DFT results

With DFT-r2SCAN, we obtain for chalcopyrite MgSiAs₂ an elastic constant C44 of 47.84 GPa, a Poisson's ratio (Hill average) of 0.289, a longitudinal speed of sound in a polycrystal of 5.530 km/s, a transverse speed of sound in a polycrystal of 3.013 km/s and an elastic Debye temperature of 350.0 K.
With DFT-HSE06, we obtain for TaV₂Mo₅ in No. 139 (at the lattice parameters of TaNb₂Mo₅) a density of states within about 0.2 eV of the Fermi level of 0.498 states/eV per atom.
With MS2, we obtain for TaCu₃ in No. 187 a density of states within about 0.2 eV of the Fermi level of 0.505 states/eV per atom and a mean Fermi velocity of 5.557 10⁵ m/s.
Calculations on AlNiCu₄ in No. 123 with DFT-HSE06 (remark: without LO-TO splitting) yield a highest zone-center phonon of 278 cm-1.
With PET-MAD-S 1.6 (machine-learned potential), we obtain for CdGaSbS in R3m (-2.4% biaxial strain in the (11-20) plane, other dimensions held) an energy relative to the unstrained cell of 12.45 meV/atom and a mean in-plane stress, positive in tension of -3.239 GPa.
Calculations on Sn₃S₂Se₄ in No. 156 with rVV10 yield a volume of 25.9 Å³/atom.
With MACE-MPA-0 (machine-learned potential), we obtain for TaWCN in No. 31 (remark: doubtful: it relaxed to a cell whose proportions differ from the given one's by over 8%) a formation energy of -0.41 eV/atom.
With rMS-RPBEl, we obtain for MgAg₂SnSe₄ in No. 121 a formation energy of -0.43 eV/atom.
Calculations on Ti₃Ga₂ in No. 166 with PET-OMat-S (machine-learned potential) yield an elastic constant C44 of 57.75 GPa, a Poisson's ratio (Hill average) of 0.348, a longitudinal speed of sound in a polycrystal of 5.358 km/s, a transverse speed of sound in a polycrystal of 2.585 km/s and an elastic Debye temperature of 341.4 K.
With DFT-r2SCAN, we obtain for PdWP₂ in No. 194 a density of states within about 0.2 eV of the Fermi level of 0.213 states/eV per atom.
With TPSS, we obtain for TaAu in No. 59 (remark: doubtful: it includes the strain energy of another functional's geometry) a formation energy of -0.09 eV/atom.
Calculations on HgAl₂SeTe₃ in No. 1 with DFT-PBEsol yield a bulk modulus of 31 GPa.
With DFT (LDA), we obtain for Ag₈Ge in No. 139 a density of states within about 0.4 eV of the Fermi level of 0.282 states/eV per atom.
Calculations on GaY₂Ag in No. 225 with AM05 yield a formation energy of -0.51 eV/atom.
With DFT-PBEsol, we obtain for SrZn₄Si₃ in No. 123 a formation energy of -0.19 eV/atom.
Calculations on Sc₂O in No. 186 (at the lattice parameters of Sc₂N) with DFT-PBEsol yield a resistivity times mean free path, ρλ (along c) of 15.64 10⁻¹⁶ Ω m².
Calculations on Ba₂LuPO₆ in No. 225 with DFT-HSE06 (remark: without LO-TO splitting) yield a highest zone-center phonon of 780 cm-1.
With r2SCAN+rVV10, we obtain for HfTe2 in P-3m1 (at 1 GPa) a volume of 29.8 Å³/atom.
Calculations on MgYAu2Ga2 in P-3m1 with DFT-PBEsol yield a resistivity times mean free path, ρλ (in the basal plane) of 11.88 10⁻¹⁶ Ω m², a resistivity times mean free path, ρλ (along c) of 8.817 10⁻¹⁶ Ω m², a Poisson's ratio (Hill average) of 0.324, a longitudinal speed of sound in a polycrystal of 3.861 km/s, a transverse speed of sound in a polycrystal of 1.968 km/s and an elastic Debye temperature of 247.0 K.
With r2SCAN+D3(BJ), we obtain for CaAuAgGe₂ in No. 22 a volume of 19.9 Å³/atom.
Calculations on ordered Sn₀.₂Ge₀.₈ in No. 74 (ε_biax = +2.4% in the (100) plane) with PET-OMat-S (machine-learned potential) yield a volume of 27.4 Å³/atom.
With rMGGAC, we obtain for Ba₄Zr₃PbO₁₂ in No. 229 an electron effective mass of 0.41 m_e.
With TM, we obtain for L12 TaRh₃ (applied [110]–[001] shear of +4.5%) a density of states within about 0.2 eV of the Fermi level of 0.512 states/eV per atom, a mean Fermi velocity of 5.297 10⁵ m/s, an energy relative to the unstrained cell of 19.46 meV/atom and a shear stress of 9.585 GPa.
With DFT-r2SCAN, we obtain for W3Zn2CdMg6 in Fmmm a density of 7.568 g/cm³, a mean distance to the nearest neighbour of 2.771 Å, a lattice constant a of 5.654 Å, a lattice constant b of 8.624 Å, a lattice constant c of 16.93 Å and a mean distance from the Mg site to its 12 nearest neighbours of 2.901 Å.
Calculations on Sn₃TaSe₆Te₂ in No. 10 with MS-B86bl (remark: doubtful: it includes the strain energy of another functional's geometry) yield a formation energy of -0.30 eV/atom.
With DFT (LDA), we obtain for LaTiN2 in P4/mmm a volume of 13.8 Å³/atom.
Calculations on ordered AgNa₀.₅Li₀.₅ZnSe₂ in No. 21 with DFT-r2SCAN yield an electron effective mass of 0.21 m_e.
Calculations on Ag₃TlBi₂O₆ in No. 12 with MACE-MPA-0 (machine-learned potential) yield a volume of 18.2 Å³/atom.
Calculations on BaSr₂La₄O₉ in No. 146 with DFT-r2SCAN yield a mean electronic relative permittivity of 3.869, a long-wavelength refractive index (mean over directions) of 1.967 and a birefringence (extraordinary less ordinary index) of -0.014.
Calculations on Ba₂MgSi in No. 38 with DFT-PBEsol yield a volume of 35.5 Å³/atom.
Calculations on ordered Al₀.₂In₀.₄Ga₀.₄As in No. 8 with DFT-PBEsol (remark: doubtful: the gap is so narrow that the bands may be inverted) yield a hole mass (harmonic mean over directions) of 0.050 m_e.
Calculations on LaPtZnAl₂ in No. 107 with HSEsol+SOC yield a volume of 19.5 Å³/atom.